| Crystal | Method | Remark | log10 k_f(200 °C) in s⁻¹ | log10 k_f(300 °C) in s⁻¹ | log10 k_f(400 °C) in s⁻¹ | log10 of the reverse reaction rate per site in s⁻¹ at unit coverages and 300 °C |
|---|---|---|---|---|---|---|
| CH₂CHCC* → CHCHCC* + H* on Mo(110) | harmonic transition-state theory on optB88-vdW//rev-vdW-DF2 | the same calculation in rev-vdW-DF2 missed its lab check on barriers | 8.5 | 9.4 | 10.0 | 5.6 |
| CH₃C(C)C(CH₂)CH₃* → CH₃C(C)C(CH)CH₃* + H* on Ru(0001) | harmonic transition-state theory on r2SCAN+rVV10//rev-vdW-DF2 | the same calculation in rev-vdW-DF2 missed its lab check on barriers | 12.5 | 12.6 | 12.7 | 5.9 |